Computed values

Task: estimate the HISS result for the Co3NiCu2(11-20) surface in P-6m2 (6.2 Å thick film).
Answer: magnetization M 1.15 μB per atom

Task: estimate the DFT-HSE06 result for Cs4CrS4 in I-42m.
Answer: magnetization M 0.22 μB per atom

Task: estimate the HSEsol result for the LaYFe2CGe2(010) surface in Cm (6.0 Å thick film).
Answer: magnetization M 0.66 μB per atom

Task: estimate the DFT-PBEsol result for PtCo2Ni2Al5 in Cm.
Answer: magnetization M 0.05 μB per atom